Crystal; System; Method; Remark; Result
missing O atom with N added, near the boundary of amorphous SiO2 on amorphous InGaZnO4; distance from interface 1 into the amorphous InGaZnO4: 2.2 Å; TASK; "one site in one model; a metastable level in HSE06; the glass itself may hold the carrier; a nearby site is lower; a lower state of another sort isn't counted; includes a wider rearrangement of the stack; an unsure charge correction; the same calculation in HSE06 missed its lab check"; (+4/+3) charge transition level above the a-InGaZnO4 VBM 0.08 eV
Al on Ga's site with added F near the interface of amorphous Al2O3 on amorphous InGaZnO4; 6.3 Å into the amorphous InGaZnO4 from interface 1; HISS; "one site in one model; the same calculation in HSE06 missed its lab check"; (0/-1) charge transition level above the a-InGaZnO4 VBM 1.12 eV